Computed values

| Formula | Space group | Case | Theory | Remark | Result |
|---|---|---|---|---|---|
| amorphous In-Ga-Zn oxide (In:Ga:Zn = 3:1:1) | - | In atom (bonded to 6 O; 3.92 Å from the defect) at an O vacancy (charge 0; the missing O was bonded to 3 In and 1 Zn; nearest metals In at 1.8 Å, In at 2.1 Å, Zn at 2.4 Å, In at 2.4 Å and Ga at 2.9 Å) | LAK on r2SCAN geometries | such values missed their lab check, which had only other elements; a learned potential made the glass | quadrupole coupling constant C_Q of ¹¹⁵In 109 MHz |
| amorphous indium gallium oxide with an atomic In:Ga ratio of 1:2 | - | O atom (bonded to 2 In and 1 Ga; 3.88 Å from the defect) at an O vacancy holding one H (charge -1; as H on metal; the missing O was bonded to 3 Ga; nearest metals Ga at 1.6 Å, In at 2.2 Å, Ga at 2.3 Å, Ga at 2.9 Å and Ga at 3.4 Å) | r2SCAN | such values missed their lab check; a learned potential made the glass; metals trap two of the electrons, and in HSE06 such forms are almost never as stable as charge +1 | C_Q (e²qQ/h) of ¹⁷O 5.95 MHz; η (EFG) 0.17 |
| Ru | P63/mmc | cleavage through a sheet of Pt on Ru sites in the (0001) plane, 3.95 Pt per nm² or 1 per 4 primitive cells of the plane, neutral cell, cut between atomic planes 2.13 Å apart | r2SCAN | not checked against measurements | change in unrelaxed cleavage energy per Pt atom with respect to the pristine crystal -0.88 eV; maximum traction under rigid separation 37.3 GPa; change in peak cohesive stress (σ_max − σ_max,pure)/σ_max,pure -5.9 % |
| Ni on Ta's site in amorphous Ni50Ta50 | - | mean over sites | r2SCAN | not checked against measurements; a learned potential made the glass; only 2 sites gave a value; sites were chosen for an easy hop of the host's atom | dopant–vacancy pair binding energy, adjacent Ta vacancy, positive if attractive -0.54 eV; E_m into a neighbouring V_Ta 0.58 eV |
| bare θ-TaN(0001), ending in Ta | - | O atom (bonded to 3 Ta of the surface) of reacted acetic acid (split into C2H3O (on Ta), O (on Ta) and H (on Ta)), surface coverage 1.12 nm⁻² | RPBE ΔSCF on r2SCAN+rVV10 geometries | its lab check passed, but had no case like this; the surface is metastable, as it has a lower form; other products may be lower | binding energy of the O 1s photoemission line (zero at the Fermi level, calibrated using one measured line) 530.56 eV |
| amorphous HfO2 with 6.7 OH per nm² | - | reaction O-H* + ZnEt2 → O-ZnEt* + C2H6 (first ligand exchange), 1.19 nm² cell | rev-vdW-DF2//r2SCAN+rVV10 | not checked against measurements; one patch of a glass that a learned potential made | adsorption energy before reaction, E(adsorbed) − E(separated) -0.75 eV; overall reaction energy, from separated reactants to separated products -1.64 eV; reaction energy ΔE, separated reactants → separated products, at the most favorable site found -1.72 eV; pre-desorption reaction energy, from separated reactants to adsorbed products -1.87 eV; energy of desorption of the gaseous product 0.23 eV |
| extra Ir atom in amorphous phosphosilicate with eight Si per P | - | q = 0 e, averaged over the simulation cells | r2SCAN+rVV10 on r2SCAN geometries | not checked against measurements; the glass is a bond-switching model; a lower path may be missing | barrier for 10 Å migration out of its deepest site 2.66 eV |
| bond-switching model of amorphous SiO₂ at normal density | - | reaction Si-O + HCl → Si-Cl + H-O of one molecule with one Si-O bond, one 1.62 Å bond taken as typical, in a 156° Si–O–Si linkage with 4 O on the attacked Si and 2 Si on the leaving-group O, on reaching the transition state | r2SCAN+rVV10 | the glass is a bond-switching model; the attacked bond doesn't fully break | q_Bader(attacked Si) 3.21 e; net Bader charge on the departing O -1.49 e; Bader charge q of the Cl from the incoming molecule -0.77 e; partial charge (Bader) on the transferred H 0.66 e |
| amorphous indium zinc oxide with an atomic In:Zn ratio of 1:3 | - | Zn atom (with a share of the trapped electrons; neighbours O at 1.93, 2.00 and 2.20 Å; nearest metal In at 2.53 Å; 2.84 Å from the defect) at an O vacancy holding one H (charge -1; as H on metal; the missing O was bonded to 2 In and 2 Zn; nearest metals Zn at 2.1 Å, In at 2.2 Å, In at 2.3 Å, Zn at 2.8 Å and Zn at 3.0 Å) | LAK ΔSCF on r2SCAN geometries | not checked against measurements; a learned potential made the glass; it may ionize in a larger cell; metals trap two of the electrons, and in HSE06 such forms are almost never as stable as charge +1; without the cell's charged background, about 0.2 eV higher per unit of positive charge | E_B(Zn 2p) − ⟨E_B(Zn 2p, defect-free film)⟩ 0.16 eV |
| cubic C | Fd-3m | beryllium–silicon complex (BeC–SiC), ground-state structure at each charge state q | HSE06 | the pair may not be bound | trap level E_t − E_v (2−/−) 4.46 eV; pressure coefficient of the (-1/-2) charge transition level with respect to the valence band edge 8 meV/GPa; ∂(E_CBM − ε(-1/-2))/∂P -3 meV/GPa |
| SiH₂I–I bond-breaking step SiH₂I₂* → SiH₂I* + I* on Si-terminated CoSi₂(111) with 3.6 CO nm⁻² preadsorbed | - | 1.12 nm² of surface per periodic cell | harmonic transition-state theory on RPBE//rev-vdW-DF2 | any barrier to entering the layer is left out | common logarithm of the reaction probability per surface collision from the gas phase at 300 °C, layer blocking not included -12.4 |
| SiH₂I₂* dissociation to SiHI₂* and H* on the Ni/Si-terminated NiSi(111) surface at a preadsorbed CO coverage of 8.6 nm⁻² | - | 1.16 nm² of surface per periodic cell | harmonic transition-state theory on optB88-vdW//rev-vdW-DF2 | the same calculation in rev-vdW-DF2 missed its lab check on clean surfaces' barriers; the surface itself rearranges; the layer rearranges into a higher form than its reference, and a lower one may exist; the barrier may be too low, as DFT didn't follow the whole path | log10(k_rev/s⁻¹) at 300 °C, per site at unit coverages -0.9; common logarithm of the reaction probability per surface collision from the gas phase at 300 °C, layer blocking not included -16.8 |
| amorphous oxide with a metal composition of In:Ga:Zn = 5:1:3 | - | Ga atom (bonded to 4 O at 1.81 to 1.85 Å), defect-free, melt-quenched sample 5 | LAK on r2SCAN geometries | such values missed their lab check; a learned potential made the glass | C_Q (e²qQ/h) of ⁷¹Ga -9.8 MHz |
| an adlayer of atomic F on Ir(100) | - | 1.19 nm² cell | r2SCAN+rVV10//rev-vdW-DF2 | a forced packing, past saturation | integral formation energy per adsorbate at 23.5 nm⁻², referred to gaseous F₂ -1.60 eV |
| an NbOI2-type monolayer of NbOI2 | - | at +4% strain along the halogen-bridged axis with the other axis held, relaxed from a polar start | r2SCAN+rVV10 | not checked against measurements | shortest Nb–O bond length for 6-coordinate Nb 1.84 Å; maximum Nb–O bond length for Nb with coordination number 6 2.05 Å; shortest Nb–I bond length for 6-coordinate Nb 2.78 Å; maximum Nb–I bond length for Nb with coordination number 6 2.93 Å |
| β-Si₃N₄(0001) surface with 6.0 NH₂ and 6.0 NH groups per nm² | - | etch step (*N)2(*NH)SiF + HF(g) + NH3(g) → (*N)(*NH)SiF2 + *NH + NH3(g) (HF breaking the Si-N back bond (to *N), with NH3 as the proton's relay), simulation cell with a 1.50 nm² cross-section parallel to the surface | transition-state theory on RPBE//r2SCAN+rVV10 | r2SCAN+rVV10 missed its lab check on barriers; a higher saddle may lie on the way; the saddle covers only a later part of the step | log10 of the first-order rate constant in s⁻¹ for reaction of the adsorbed reactant at 25 °C -11.4; log10 of the first-order rate constant in s⁻¹ for reaction of the adsorbed reactant at 250 °C -1.1; log10 of the first-order rate constant in s⁻¹ for reaction of the adsorbed reactant at 600 °C 4.4 |
| the reaction N2H4* → 2 NH2* on Mo(110) precovered with 2.9 (CH3)3CN per nm² | - | 1.75 nm² cell | harmonic transition-state theory on optB88-vdW//rev-vdW-DF2 | the same calculation in rev-vdW-DF2 missed its lab check on clean surfaces' barriers | base-10 logarithm of the forward reaction rate constant in s⁻¹ at 200 °C 10.7; base-10 logarithm of the forward reaction rate constant in s⁻¹ at 300 °C 11.1; base-10 logarithm of the forward reaction rate constant in s⁻¹ at 400 °C 11.5; log10(k_rev/s⁻¹) at 300 °C, per site at unit coverages -15.4 |
| one S atom on free-standing monolayer 1H-WS2 with one S vacancy in the upper face | - | where it settles when brought in from above | r2SCAN+rVV10 | - | highest harmonic wavenumber of the guest with the sheet frozen 371 cm^-1; ω_harm of the guest (2nd highest mode, fixed sheet) 333 cm^-1; 3rd largest harmonic wavenumber from the guest-only partial Hessian (sheet fixed) 332 cm^-1 |
| H₃O⁺-mediated Ga–P bond hydrolysis in Ga(OH)₂(H₂O)–PH₂ (GaP cluster model) in aqueous solution | - | 1 extra explicit H2O, 1 M etchant, hydrolysis | LC-ωPBE-D3(BJ)/SMD//B3LYP-D4 | this method missed its lab check; includes the metal's uptake of water; the metal may hold too few waters; with so few waters the separated reactants lie too high, so the etchant seems too reactive | ΔG(separated reactants → product complex) at 25 °C -15.4 kJ mol⁻¹ |
| N replacing O near the interface of an amorphous HfO₂ layer on amorphous InGaZn₄O₇ | - | 1.7 Å into the amorphous HfO2 from interface 2, at a site bonded to 3 Hf, Fermi level at the VBM of amorphous InGaZn4O7, against N2 molecules and O2 molecules | r2SCAN | one site in one model; not checked against measurements | formation energy of the +1 charge state 3.70 eV; formation energy of the 0 charge state 5.21 eV |
| zinc-blende SeZn | - | vacancy–hydrogen complex (Vac_Se–Hᵢ), ground-state structure at each charge state q | HSE06 | not checked against measurements | charge-state +1 relaxation volume, Fermi level pinned to the valence band edge 1.8 Å^3; ΔV_rel (q = +1, E_F = E_C) 13.4 Å^3; min. slope of formation energy vs. (001) biaxial tensile strain across orientational variants of the defect, q = +1, E_F = VBM -27 meV/%; (dE_f/dε_∥)_max over orientations, (001) biaxial strain, tension positive, q = +1, E_F = E_VBM 36 meV/%; minimum ∂E_form/∂ε over orientations, uniaxial tension along [110] with lateral relaxation, charge state +1, Fermi level at E_v -19 meV/%; formation energy change per unit tensile strain under [110] uniaxial stress, highest value over orientations, q = +1, E_F at the valence band maximum 55 meV/% |
| Ti3SiC2 | P63/mmc | interstitial H, another low site, H next to 3 Ti and 3 Si and 1 C, 2.03 Å from the nearest ideal Si site | r2SCAN+rVV10 on rescaled r2SCAN geometries | not checked against measurements | energy relative to the most stable r2SCAN site (H with 2 Ti and 3 Si neighbors) excluding zero-point energy 0.08 eV |
| elementary step H₂O* + I* → HI* + OH* on Pt(111) | - | - | harmonic transition-state theory on RPBE//rev-vdW-DF2 | probably too high; no saddle, and the path may rise further | lg(k_f/s⁻¹) at 200 °C, site-normalised, unit coverages -9.3; lg(k_f/s⁻¹) at 300 °C, site-normalised, unit coverages -5.5; lg(k_f/s⁻¹) at 400 °C, site-normalised, unit coverages -2.7 |
| FE HfO₂(111) (Pca2_1) between (111)-oriented palladium plates with no voltage across them | - | 6 cation monolayers (ML), fcc Pd lattice-matched to the film by strain, ideal abrupt interfaces, one domain, polarization taken relative to cubic fluorite, counting starts at the interface at the tail of P | r2SCAN+rVV10 | not checked against measurements | local density of states at the Fermi energy in cation plane 1 0.037 per eV per cation; local density of states at the Fermi energy in cation plane 2 0.0023 per eV per cation; local density of states at the Fermi energy in cation plane 3 0.00013 per eV per cation; local density of states at the Fermi energy in cation plane 4 0.00014 per eV per cation; local density of states at the Fermi energy in cation plane 5 0.0027 per eV per cation; local density of states at the Fermi energy in cation plane 6 0.039 per eV per cation |